DFT results

amorphous GaZnO_x (Ga/Zn = 1/5), O atom (bonded to 2 Ga and 1 Zn; 2.95 Å from the defect) at interstitial H (charge -1; as H on metal; nearest metals Zn at 1.5 Å, Zn at 2.0 Å, Zn at 2.7 Å, Zn at 2.8 Å and Zn at 3.0 Å) / r²SCAN (remark: such values missed their lab check; a learned potential made the glass; usually not the lowest form at this charge) / quadrupole coupling C_Q of ¹⁷O: 5.21 MHz / field-gradient asymmetry η: 0.66
amorphous InGaZnO_x (In/Ga/Zn molar ratio 1/3/6), O atom (neighbours Ga at 1.93 Å (which has 3 O), Zn at 1.98 Å (4 O), Zn at 2.02 Å (4 O), Zn at 2.05 Å (4 O); 3.9 Å from the defect) at an O vacancy holding one H (charge -1; as H on metal; the missing O was bonded to 1 Ga and 3 Zn; nearest metals Ga at 1.8 Å, Zn at 2.0 Å, Zn at 2.0 Å, Zn at 2.6 Å and In at 3.3 Å) / r²SCAN (remark: such values missed their lab check; a learned potential made the glass; it may ionize in a larger cell; metals trap two of the electrons, and in HSE06 such forms are almost never as stable as charge +1) / quadrupole coupling C_Q of ¹⁷O: 1.66 MHz / field-gradient asymmetry η: 0.59
In2O3 in the amorphous phase, O atom (bonded to 4 In; 3.41 Å from the defect) at an O vacancy with one H 2.5 Å away (charge -1; as H on metal; the missing O was bonded to 3 In; the metals nearest to the vacant site are In at 1.7 Å, In at 2.0 Å, In at 2.5 Å, In at 3.3 Å and In at 4.0 Å) / LAK on r2SCAN geometries (remark: such values missed their lab check; a learned potential made the glass; it may ionize in a larger cell; metals trap two of the electrons, and in HSE06 such forms are almost never as stable as charge +1) / quadrupole coupling C_Q of ¹⁷O: -1.32 MHz
amorphous Ga-Zn oxide (Ga:Zn = 5:1), O atom (bonded to 3 Ga; 3.60 Å from the defect) at an O vacancy holding two H (charge 0; as two H on metals; the missing O was bonded to 3 Ga; nearest metals Ga at 1.7 Å, Ga at 1.9 Å, Ga at 2.0 Å, Ga at 3.2 Å and Zn at 3.2 Å) / LAK on r2SCAN geometries (remark: such values missed their lab check; a learned potential made the glass; includes a lasting rearrangement of the glass) / quadrupole coupling C_Q of ¹⁷O: 5.11 MHz
amorphous InGaZnO_x (In/Ga/Zn molar ratio 2/1/3), O atom (bonded to 4 In; 3.74 Å from the defect) at interstitial H (charge +1; as a hydroxyl; nearest metals In at 2.5 Å, Zn at 2.6 Å, In at 2.6 Å, Zn at 2.7 Å and Zn at 2.8 Å) / HSE06 on r2SCAN geometries (remark: such values missed their lab check; a learned potential made the glass) / quadrupole coupling C_Q of ¹⁷O: -1.44 MHz
amorphous In-Ga-Zn oxide (In:Ga:Zn = 2:1:2), O atom (bonded to 3 In and 1 Zn; 2.71 Å from the defect) at two interstitial H from a split H2 (charge 0; as one H on metal and a hydroxyl; the metals nearest to either H are In at 1.9 Å, Zn at 2.4 Å, Zn at 2.4 Å, Zn at 2.5 Å and Zn at 2.5 Å) / r²SCAN (remark: such values missed their lab check; a learned potential made the glass) / quadrupole coupling C_Q of ¹⁷O: 2.98 MHz / field-gradient asymmetry η: 0.58
amorphous InZnO_x (In/Zn = 1/2), O atom (bonded to 1 In and 3 Zn; 2.42 Å from the defect) at an O vacancy (charge +2; the missing O was bonded to 4 Zn; nearest metals Zn at 2.0 Å, Zn at 2.4 Å, Zn at 2.8 Å, Zn at 2.8 Å and Zn at 3.1 Å) / HSE06 on r2SCAN geometries (remark: such values missed their lab check; a learned potential made the glass; includes a lasting rearrangement of the glass) / quadrupole coupling C_Q of ¹⁷O: 4.33 MHz
amorphous InGaZnO_x (In/Ga/Zn molar ratio 1/1/4), O atom (bonded to 1 In, 1 Ga and 2 Zn; 2.79 Å from the defect) at interstitial H (charge +1; as a hydroxyl; nearest metals Zn at 2.4 Å, Zn at 2.4 Å, Zn at 2.4 Å, Zn at 2.6 Å and In at 2.7 Å) / HSE06 on r2SCAN geometries (remark: such values missed their lab check; a learned potential made the glass; includes a lasting rearrangement of the glass) / quadrupole coupling C_Q of ¹⁷O: -3.60 MHz